crystal  space group  case  functional  remark  ionization potential [eV]
PtSSe  Pm, No. 6  ultrathin sheet, 1 layer  GGA-PBEsol  -  5.90
Ba2ZnBi2  Cmc21, No. 36  (100) face, 9.7 Å film  HISS  -  3.78
Cs4RhO4  I4/m, No. 87  (100) face, 12.9 Å film  r2SCAN+D3(BJ)  not the ground state  1.97
Cs2AgIrCl6  Fm-3m  (110) surface, 7.1 Å film  sX-LDA  -  6.82
Sr4HgPb2  R-3m, No. 166  (0001) face, 9.2 Å film  GGA-PBEsol  -  2.65
α-Li2IrO3  C2/m, No. 12  (010) face, 8.4 Å film  HISS+SOC  doubtful: this k-mesh is coarse for a metal  6.93
Ga4AlP5  R3m  (11-20) surface, 7.7 Å film  GGA-PBEsol  -  5.44
KTaO3  R-3, No. 148  (11-20) face, 5.4 Å film  r2SCAN+rVV10  -  6.31